First-principles data

formula, symmetry, case, theory, result, experiment
tetragonal Br4Cl2Rb2V, I4/mmm, 120° spiral magnetic order, DFT (LDA), DOS near E_F (about ±0.4 eV) 0.459 states/eV per atom; max. atomic spin moment m_s 0.898 Bohr magnetons; energy relative to the ferromagnetically initialized solution 15.40 meV per V atom, -
wurtzite gallium(III) phosphide, -, +4.5% shear deformation between [1-100] and [0001], GLLB-SC, hole eff. mass (directional harmonic avg.) 0.309 m_0, "unstrained GaP (cubic, F-43m): hole mass = 0.6 m_e"